DFT results

2H-AlCuO2, substitutional Bi on the Cu site, 1 of 8 replaced / PET-OMat-S (machine-learned potential) / substitution energy E_sub 1.39 eV
FeNiTe (P-3m1) / HSE06+D3(BJ) (remark: doubtful: it includes the strain energy of another functional's geometry) / ΔEf -0.24 eV per atom
monoclinic Ni2Sr2As2N (C2/m, No. 12), (010)-oriented surface, slab thickness = 7.9 Å / r²SCAN / mean distance to the closest neighbouring atom 2.154 angstrom / slab thickness between the outermost nuclei 6.102 angstrom / minimum nearest-neighbour distance 1.712 angstrom
Pd5In2Ge (Pbam), (100) surface, 5.6 Å film / HSE06 / N(E) within ~0.2 eV of EF 0.343 states/eV per atom
tetragonal Zn4AgBa5 (P4/mmm, No. 123), (110)-oriented surface, slab thickness = 11.3 Å / PBEsol / N(E) within ~0.2 eV of EF 0.977 states/eV per atom
Ti4MoC5 (R-3m), N substituting for C (site 1 of 3), 1 in 20 / BEEF-vdW / N(E) within ~0.4 eV of EF 0.297 states/eV per atom
Rb2Li2ZrTe4 (C2) / mBEEF / calculated largest energy gap near the Fermi level 2.068 eV / calculated HOMO-LUMO gap 2.068 eV
monoclinic Ga2Ge2O7 (P21/c, No. 14), (010)-oriented surface, slab thickness = 14.6 Å / LDA / valence band maximum below the vacuum level 8.01 eV